Computed values

Task: estimate the HSE06 hybrid DFT result for orthorhombic CdMg₃S₂Se₂ (space group Cmm2).
Answer: theoretical largest spacing between adjacent energy levels near the Fermi level 3.182 eV and theoretical highest occupied to lowest unoccupied eigenvalue gap 3.182 eV

Q: What does MS0 give for the (100) surface of MgZn2Te3 (space group I-4m2) (10.9 Å film) (remark: doubtful: it includes the strain energy of another functional's geometry)?
A: The surface energy σ is 0.3 J m-2.

Task: estimate the r²SCAN-L result for a neutral missing niobium atom in tetragonal Mo₂NbSi₈W (space group P4/mmm) (48-atom cell).
Answer: electronic DOS in a window of about ±0.4 eV centered on the Fermi energy 0.241 states/eV per atom

Task: estimate the DFT (PBEsol) result for tetragonal Au₄Cu₄Sn (space group I4/m).
Answer: cell volume per atom 15 Å³ per atom